{"formula": "V2Cs4O7", "sg": "#194", "xc": "PBE+U", "magnetic moment per atom [μ_B/atom]": 0.00}
{"formula": "MgZnS10", "sg": "C2/m", "xc": "PBE0@PBE", "theoretical band gap [eV]": 2.55}